monoclinic HfO2 (space group P2_1/c), fluorine-hydrogen pair (F_i–H_i), lowest formation energy configuration for each q; DD-r²SCAN (remark: the supercell may bias an open shell's anisotropy; not checked against measurements); strain derivative of the defect formation energy, dE_f/dε, for biaxial tension in the (001) plane, q = +1, EF at the VBM -45 meV/%; linear coefficient of E_f(ε) for uniaxial stress in the [100] direction, ε > 0 in tension, charge state +1, εF at the VBM 42 meV/%
sapphire (Al2O3), sodium-for-aluminum substitution (NaAl), lowest formation energy configuration for each q; HSE06 (remark: the supercell may bias an open shell's anisotropy; not checked against measurements); strain derivative of the defect formation energy, dE_f/dε, for biaxial tension in the (001) plane, q = -1, EF at the VBM -316 meV/%; strain derivative of the defect formation energy for uniaxial stress along [100] (tensile strain positive), charge state -1, EF at the VBM, minimum over defect orientations -142 meV/%; maximum strain derivative of the defect formation energy over orientations, uniaxial tension along [100], charge state -1, Fermi level at the VBM -89 meV/%
InGaZnO4 (space group P2/m), fluorine-lithium pair (FO–LiZn), cation-ordered structure, lowest-energy configuration for each charge state; HSE06 (remark: the supercell may bias an open shell's anisotropy; not checked against measurements); strain derivative of the defect formation energy, dE_f/dε, for biaxial tension in the (001) plane, q = +2, EF at the VBM 65 meV/%; linear coefficient of E_f(ε) for uniaxial stress in the [100] direction, ε > 0 in tension, charge state +2, εF at the VBM -2 meV/%
α-quartz SiO2 (space group P3221), C on Si's site, in its lowest form at each charge; HSE06 (remark: the supercell may bias an open shell's anisotropy; not checked against measurements); strain derivative of the defect formation energy, dE_f/dε, for biaxial tension in the (001) plane, q = +1, EF at the VBM 66 meV/%; strain derivative of the defect formation energy for uniaxial stress along [100] (tensile strain positive), charge state +1, EF at the VBM, minimum over defect orientations 3 meV/%; maximum strain derivative of the defect formation energy over orientations, uniaxial tension along [100], charge state +1, Fermi level at the VBM 82 meV/%